Mg2GeSiN4 (Pc) by an independent-particle absorption spectrum (r2SCAN+rVV10, shifted to HSE06's gap) -> theoretical height of the onset of absorption above the band gap 0.26 eV, birefringence at 589 nm 0.022, refractive index at 589 nm 2.07